First-principles data

Calculations on a Mn substitutional on B (MnB) in zinc-blende BN (charge 0, spin 2, about D2d symmetry, nucleus: B with 4 N at 1.54 to 1.58 Å, 2.6 Å from the atom with the most spin, mean of 8 alike) with DD-PBE0 on HSE06 geometries (remark: the ground state is unsure; the sign means little, as η is near 1) yield an e²qQ/h for ¹¹B of -0.24 MHz.